EuGd2BeO5 (P2_1/c) by DFT-r2SCAN -> rigidity modulus 80 GPa, Young's modulus (Y) 203 GPa
K5ScO4 (Pmmn), neutral O-site vacancy, O-rich by DFT-r2SCAN -> defect formation energy 5.51 eV
Li3Zn2SbO6 (C2/m) by derived from HSE06, and from the study of self-trapping (r2SCAN+rVV10, with the carrier's self-interaction removed), with any spin-orbit correction -> computed separation of the self-trapped hole level from the CBM (any SOC correction included in the gap) 2.89 eV
TaCu3 (Pmmn) by DFT-r2SCAN -> total magnetic moment per atom 0.00 μB/atom
NaSb (100) surface (P2_1/c) by the study of adsorption in HSE06 (starting from r2SCAN+rVV10's structures) -> E_ads of CO (HSE06) -0.16 eV
MgBeSi2P4 (110) surface (I-4) by band alignment (HSE06, as a correction to r2SCAN+rVV10) (remark: from the mean of two faces 0.8 eV apart) -> CBM energy above the H⁺/H₂ level at pH 7 (HSE06) 0.04 eV, band-edge overpotential for oxygen evolution χ(O₂) at pH 7 (HSE06) 0.69 eV, min(HER margin, OER margin) at pH = 7 (HSE06, most stable surface) 0.04 eV
Ti2TaInC2 (P63/mmc) by DFT-r2SCAN -> total magnetic moment per atom 0.00 μB/atom
MnZn5 (P-62m) by DFT-r2SCAN -> bulk modulus 95 GPa
Mo2N (20-21) surface (P6_3/mmc) by DFT-r2SCAN -> surface formation energy 2.93 J m-2
SrIrBe (P4/nmm) by r2SCAN+rVV10 -> theoretical density 8.21 g/cm3, energy relative to the most stable decomposition products 186 meV atom⁻¹, cohesive energy (E_coh) 4.71 eV per atom, total DOS at the Fermi energy 0.46 per eV per atom
MnCoAl2 (P4/mmm) by DFT-r2SCAN -> rigidity modulus 101 GPa, Young's modulus (Y) 235 GPa
K2TeS3 (011) surface (P2_1/c) by r2SCAN+rVV10 -> surface formation energy 0.21 J m-2
TaW5 (100) surface (Cmmm) by DFT-r2SCAN -> vacuum work function 4.81 eV
In4Sb2Se9 (101) surface (P2_1/m) by r2SCAN+rVV10 -> E_vac − E_VBM 5.34 eV
YTa7O19 (P-6c2) by DFT-HSE06 -> mean atomic volume 12.3 Å³/atom
Li4Ca3Si2N6 (C2/m) by DFT-r2SCAN -> theoretical density 2.87 g/cm3, energy relative to the most stable decomposition products -28 meV atom⁻¹, cohesive energy (E_coh) 4.53 eV per atom
ZnSiAsP (20-1) surface (Cc) by DFT-r2SCAN -> surface formation energy 0.87 J m-2
Zn8HfTi7F48 (R-3) by r2SCAN0 -> total magnetic moment per atom 0.00 μB/atom
Al2GeO5 (Pnnm), interstitial S by DFT-r2SCAN (remark: with the framework broken) -> Eb of one added S atom -3.01 eV
Na2Zn2O3 (P4_32_12) by DFT-r2SCAN -> formation energy per atom -1.58 eV per atom
Dy3P2 (P-3m1) by rev-vdW-DF2 -> theoretical density 7.26 g/cm3, energy relative to the most stable decomposition products 49 meV atom⁻¹, total DOS at the Fermi energy 0.36 per eV per atom
PbZrO4 (P2_1) by the study of doping limits (r2SCAN, against HSE06's band edges) -> EF − EV at the p-type doping limit 1.07 eV, n-type doping limit below the conduction band minimum -0.52 eV
VRh (110) surface (Cmmm) by the study of adsorption in the RPA (on RPBE's orbitals and structures) -> RPA energy of atop CO relative to its most stable non-atop site -0.09 eV
Dy5Si2BO13 (Pm) by DFT-r2SCAN -> mean atomic volume 11.7 Å³/atom